DFT results

Calculations on Na2PtS2 (space group Cmc21) with DFT-r2SCAN yield an elastic tensor component C11 of 154 GPa, an elastic tensor component C12 of 27.3 GPa, an elastic tensor component C13 of 25.5 GPa, an elastic tensor component C22 of 57.4 GPa, an elastic tensor component C23 of 32.9 GPa and an elastic tensor component C33 of 54.4 GPa.

Calculations on Ba2AuSn3 (space group Fmmm) with DFT-r2SCAN yield a DOS at the Fermi level (SOC included) of 0.22 per eV per atom.

With DFT-r2SCAN, we obtain for europium rhenium oxide (Eu3Re2O10) (space group #12) a volume of 12.8 Å^3/atom.

Calculations on lanthanum silver silicide (La2AgSi) (space group #38) with DFT-r2SCAN yield an optical dielectric constant (real part, 633 nm) of -0.25 and an absorptive part ε2 of the complex permittivity for 633 nm light of 18.

With DFT-r2SCAN, we obtain for lanthanum iridium boride (La2Ir5B4) (space group #69) an average atomic basin volume of lanthanum from Bader analysis of 19.1 Å^3, an average atomic basin volume of iridium from Bader analysis of 17.9 Å^3 and an average atomic basin volume of boron from Bader analysis of 7.9 Å^3.

With DFT-r2SCAN, we obtain for W2MoCoB3 (space group Cmcm) a bulk modulus B0 of 350 GPa.

With DFT-r2SCAN, we obtain for barium nickel antimonide (BaNi5Sb3) (space group #63) a 5d-projected local density of states at the Fermi level per eV per barium atom of 0.37, a 3d-projected local density of states at the Fermi level per eV per nickel atom of 0.63, a 5s-projected local density of states at the Fermi level per eV per antimony atom of 0.036 and a 5p-projected local density of states at the Fermi level per eV per antimony atom of 0.33.

Calculations on SrCaPCl (space group P3m1) with DFT-HSE06 yield a calculated band gap of 2.74 eV.